Calculated properties

gas-phase dissociation AuMe(C2H4) → Au(C2H4) + CH3 by r2SCAN-D4//ωB97X-D3(BJ) (remark: not checked against measurements) → bond dissociation energy at 0 K 3.20 eV
H-terminated Ge(100)-(2×1) (one H per dimer atom), etch step (*Ge)2(*GeH)GeF + H2O(g) → (*Ge)(*GeH)GeF(OH) + *GeH (H2O breaking the Ge-Ge back bond), 1.28 nm² slab model by HSE06-D3(BJ)//r2SCAN+rVV10 (remark: not checked against measurements) → adsorption energy before reaction (negative if bound) -0.41 eV, reaction energy (from the separated reactants to the product) 0.48 eV
orthorhombic HfO$_{2}$ (hafnium(IV) oxide) (#29), arsenic on the oxygen site, at the 4a Wyckoff position with 3 Hf + 1 O neighbours, average distance 2.21 Å by HSE06 hybrid DFT (remark: the host's gap may be too narrow; not checked against measurements) → transition level above valence band (+3/+1) 2.56 eV, transition level below conduction band (+3/+1) 3.51 eV
SiHCl2 adsorbed on Co/Si-terminated CoSi2(110) by RPBE//rev-vdW-DF2 (remark: the same calculation in rev-vdW-DF2 missed its lab check) → formation energy (against HCl(g), SiH4(g) and H2(g)) -1.80 eV
substitutional defect C_Se in an unsupported 1T-SnSe$_{2}$ sheet one monolayer thick by HSE06 hybrid DFT (remark: depends on the cell's size; the same atoms are lower as another defect; a lower bound, as the guest's own compounds aren't counted; not checked against measurements) → formation energy when neutral (Sn-rich, with C from graphite) 4.00 eV, formation energy when neutral (Se-rich, with C from graphite) 4.60 eV
Cl solute at the 52.2° asymmetric (3 -4 0)/(2 -11 10) boundary, Σ75, in FCC Ir, lowest-energy configuration found, 3.61 solute atoms/nm² by r2SCAN meta-GGA (remark: the solute changed the boundary's structure; a lower structure may exist) → shortest Cl-Ir distance 2.28 Å, mean Bader charge of the Cl solute atoms -0.35 e, mean Voronoi volume of the Cl solute atoms 18.9 Å³
amorphous Si2N2O with 1.7 NH2, 3.4 OH and 3.4 NH per nm², RuO4 adsorbed, 1.18 nm² cell by transition-state theory on rev-vdW-DF2//r2SCAN+rVV10 (remark: not checked against measurements; an electron probably moves on adsorption; one patch of a glass that a learned potential made; the slab has a lower form) → Arrhenius activation energy of molecular desorption (250 °C) 0.30 eV, log10 of the rate constant of molecular desorption in s⁻¹ (150 °C) 11.6, log10 of the rate constant of molecular desorption in s⁻¹ (250 °C) 12.3, log10 of the rate constant of molecular desorption in s⁻¹ (350 °C) 12.8, log10 of the rate constant of molecular desorption in s⁻¹ (450 °C) 13.1
CoCl2(10-14), reaction Co* + Cl* + HI(g) → CoI* + HCl(g) at a top Co atom (originally bonded to 5 Cl), 1.49 nm² cell by RPBE//r2SCAN+rVV10 (remark: not checked against measurements) → reaction energy of the ligand's uptake -0.09 eV
the gas-phase reaction Al(CH3CH(CH2)CH3)2(CH2CHCH2) → Al(CH3CH(CH2)CH3)2 + CH2CHCH2 by a collision-limit estimate on PBE0-D3(BJ) with Lindemann falloff (remark: not checked against measurements) → log10 of an upper bound on the rate constant in s⁻¹ (300 °C, in 100 Pa of N2) -5.5
the reaction CCHCHCHC* → CHCHCHC* + C* on Si-terminated hexagonal MoSi2(10-11) by rev-vdW-DF2 (remark: this method missed its lab check; the saddle has no imaginary mode on a rigid slab; the surface itself rearranges; the barrier may be too low, as DFT didn't follow the whole path) → activation barrier from the adsorbed reactant 1.64 eV
the reaction HCOO* → CO2* + H* on Rh(111) precovered with 11.9 F per nm², 1.01 nm² cell by rev-vdW-DF2 (remark: not checked against measurements) → reaction energy (each species adsorbed separately) -0.49 eV
gas-phase reaction Si(NEt2)4 + H2O → Si(NEt2)3(OH) + HNEt2 by ωB97M-V//PBE0-D3(BJ) (remark: not checked against measurements; the barrier from the reactants' complex may be much higher) → activation enthalpy at 298 K (one step, from separated reactants) 115.2 kJ/mol, Gibbs energy of activation at 298 K and 1 bar (one step, from separated reactants) 165 kJ/mol, Gibbs energy of activation at 500 K and 1 bar (one step, from separated reactants) 198 kJ/mol, Gibbs energy of activation at 700 K and 1 bar (one step, from separated reactants) 232 kJ/mol
aqueous cleavage of the Si-O bond of Si(OH)3-OAl(OH)3⁻ (a cluster model of a silicate of Al) by OH⁻, plus 3 explicit H2O, etchant conc. 1 M, proceeding associatively by ωB97M-V/C-PCM//B3LYP-D4 (remark: this method missed its lab check; continuum solvation is poor at so high a charge; the metal has fewer neighbors than in many solids, so may react far more easily than its film; the metal may hold too few waters; forms with a further bridge, which can be much lower, were left out) → Gibbs energy barrier at 25 °C (largest rise from the reactants or any minimum reached first) 72.6 kJ/mol, log10 of the Eyring rate per bond in s⁻¹ (25 °C, 1 mol/L of etchant) 0.1
gas-phase reaction Ti(C5Me5)(OtBu)3 → Ti(C5Me5)(OH)(OtBu)2 + Me2C=CH2 by PBE0-D3(BJ) (remark: not checked against measurements) → activation enthalpy at 298 K (one step) 225.0 kJ/mol, activation entropy at 298 K and 1 bar (one step) 3 J/(mol K)
Mo(HN(CH3)2)(N(CH3)2)3(NH) adsorbed on Mo/N-terminated β-Mo2N(001) by optB88-vdW//rev-vdW-DF2 (remark: the same calculation in rev-vdW-DF2 missed its lab check) → formation energy (against Mo(s), CH4(g), NH3(g) and H2(g)) 3.15 eV
the gas-phase ligand exchange Si(CH3)3(N(CH3)2) + BH3 → SiH(CH3)3 + BH2N(CH3)2 by ωB97X-D3(BJ) → Si-H distance (new bond in the first product) 1.49 Å, Si-H Mayer bond order (new bond in the first product) 0.94, Hirshfeld charge on the Si in the first product 0.36 e, B-N distance (new bond in the second product) 1.39 Å, B-N Mayer bond order (new bond in the second product) 1.45, Hirshfeld charge on the B in the second product 0.10 e
α-cristobalite SiO2(101) with 4.9 single silanols per nm², C atom (in a molecule with no bond to the surface; bonded to 2 H and 2 C; C-C 1.52 Å) of intact adsorbed butanal, coverage 0.61 per nm² by HSE06 ΔSCF on r2SCAN+rVV10 geometries (remark: its lab check passed, but had no case like this; at best metastable, as a reacted form is lower) → core-level C 1s binding energy (from the vacuum level of the adsorbate-free surface, calibrated to one measured line) 290.79 eV
MoCpN(CO) adsorbed on Mo(110) by r2SCAN+rVV10//rev-vdW-DF2 (remark: the same calculation in rev-vdW-DF2 missed its lab check) → formation energy (against Mo(s), CH4(g), H2O(g), NH3(g) and H2(g)) 4.11 eV
Zn-doped m-HfO$_{2}$ (P21/c), 9.38 cat% Zn, with 4.69% compensating O vacancies, unstressed, disorder represented by a single Hf$_{29}$Zn$_{3}$O$_{61}$ quasirandom cell by HSE06 on r2SCAN+rVV10 geometries (remark: not checked against measurements) → calculated band gap (counting any defect levels) 5.18 eV
amorphous Ga$_{2}$O$_{3}$ (a-Ga$_{2}$O$_{3}$), O atom (bonded to 3 Ga; 3.53 Å from the defect) at interstitial H (charge -1; as a hydroxyl; nearest metals Ga at 2.0 Å, Ga at 2.5 Å, Ga at 2.5 Å, Ga at 3.1 Å and Ga at 3.7 Å) by LAK on r2SCAN geometries (remark: such values missed their lab check; a learned potential made the glass; metals trap two of the electrons, and in HSE06 such forms are almost never as stable as charge +1) → quadrupole coupling C_Q of ¹⁷O 4.16 MHz
cubic Si (elemental silicon) (#227), relaxed [111] tensile loading at a fixed hydrostatic pressure of 8 GPa, with the pressurized crystal as the stress and strain reference by r2SCAN meta-GGA (remark: on a coarse k-mesh that may miss the band edges) → band gap (at r2SCAN's highest stress) 0.00 eV
O-doped wurtzite Al$_{0.75}$Sc$_{0.25}$N with O on 6.25% of anion sites and charge-compensating vacancies on 2.08% of cation sites, (0001) film, 0% biaxial strain, one Al$_{35}$Sc$_{12}$N$_{45}$O$_{3}$ SQS by r2SCAN meta-GGA (remark: not checked against measurements) → static permittivity perpendicular to c (at fixed strain) 8.89, static permittivity along c (at fixed strain) 11.54
InGaZnO$_{4}$ in a low-density amorphous state at 5.53 g/cm³, O atom (bonded to 1 In, 1 Ga and 1 Zn; to 2 Ga and 1 Zn without the defect; 3.78 Å from the defect) at an O vacancy (charge +2; the missing O was bonded to 3 In and 1 Zn; nearest metals In at 2.2 Å, In at 2.4 Å, In at 2.8 Å, In at 3.3 Å and Zn at 3.5 Å) by r2SCAN meta-GGA (remark: such values missed their lab check; a learned potential made the glass; includes a lasting rearrangement of the glass) → quadrupole coupling C_Q of ¹⁷O 5.88 MHz, field-gradient asymmetry η 0.06
clean (0001) surface of ruthenium, reaction Hf(NEtMe)4 → Hf(NEtMe)3* + NEtMe* (Hf(NEtMe)4 = tetrakis(ethylmethylamido)hafnium) at a full inhibitor layer of butylphosphonic acid (bound by BuPO3H2 → PC4H10O3* + ½ H2; 5.7 per nm²), less one molecule per cell,, slab cell with a surface area of 1.57 nm² by r2SCAN+rVV10 (remark: not checked against measurements; a surface atom is drawn up, over an unknown barrier; from a constrained structure, not a true saddle; the reference layer relaxed to a lower form) → transition-state energy (relative to the separated reactants) 6.10 eV, activation barrier (from the adsorbed state) 6.78 eV, shift of the transition-state energy by the inhibitor (inhibited less uninhibited surface, each at its best site) 9.18 eV
gaseous Ru(N2), name: (dinitrogen)ruthenium by ωB97M-V//ωB97X-D3(BJ) → ground-state spin multiplicity 3
amorphous In-Zn mixed oxide with a molar In-to-Zn ratio of 1:3, O atom (neighbours Zn at 1.93 Å (which has 4 O), Zn at 1.96 Å (3 O), Zn at 1.98 Å (4 O), In at 2.18 Å (5 O); 2.78 Å from the defect) at interstitial H (charge 0; as H on metal; nearest metals Zn at 1.6 Å, Zn at 1.7 Å, Zn at 2.8 Å, In at 2.9 Å and Zn at 3.4 Å) by HSE06 on r2SCAN geometries (remark: a learned potential made the glass; the structure isn't a minimum in HSE06; this form is never the stable one in HSE06) → net s spin on the atom (in its PAW sphere) 0.003 electrons, net p spin on the atom (in its PAW sphere) 0.107 electrons
charge-compensated Mn-doped tetragonal HfO$_{2}$ (P42/nmc) with Mn on 6.25% of cation sites and vacancies on 3.12% of O sites, unstressed, disorder represented by a single Hf$_{30}$Mn$_{2}$O$_{62}$ quasirandom cell by r2SCAN+rVV10 (remark: the tetragonal cell is distorted, and is tetragonal only on average) → volume per cation site 32.98 Å³, net spin moment of the cell (from a start with parallel spins) 10 μB
H/Al(111) with 1.2 H atoms nm⁻² adsorbed on the originally clean surface, A = 0.83 nm² per surface cell by r2SCAN+rVV10 → mean Bader charge before the modification (surface Al bonded to 1 H of the added atoms) 0.01 e, mean Bader charge after the modification (surface Al bonded to 1 H of the added atoms) 0.35 e, mean length of the intact back bonds to Al before the modification (surface Al bonded to 1 H of the added atoms) 2.833 Å, mean length of the intact back bonds to Al after the modification (surface Al bonded to 1 H of the added atoms) 2.845 Å
perovskite-phase CaGeO$_{3}$, equilibrium Pnma lattice, pseudocubic axes a, b, c from shortest to longest by DFT-LDA (remark: not checked against measurements) → mean bond angle at the anions that join octahedra 155.3 degrees, largest deviation of a cell angle from 90° 0.5 degrees
Si0.5Ge0.5(100)-(2×1), with one H on each dimer atom, after replacing 3.3 H per nm² by Cl, 1.23 nm² cell by r2SCAN+rVV10 (remark: one random arrangement of the alloy; this method missed its lab check on level shifts) → shift of the vacuum level from the unmodified surface (against the potential deep in the slab) 0.65 eV
wurtzite GaN with Mg on 8.33% of the cation sites and Ti on 8.33% of the cation sites, stress-free, one quasi-random Ga40Mg4Ti4N48 cell, single domain by DFT-LDA (remark: the same calculation in r2SCAN+rVV10 missed its lab check) → piezoelectric constant d33 4.3 pm/V, piezoelectric constant d31 -2.0 pm/V, piezoelectric constant d15 -3.3 pm/V, piezoelectric constant d33,f of a clamped film (along c) 3.06 pm/V
gas-phase dissociation BH2Ph → BH2 + Ph by B2GP-PLYP-D3(BJ)//ωB97X-D3(BJ) (remark: not checked against measurements) → bond dissociation energy at 0 K 5.12 eV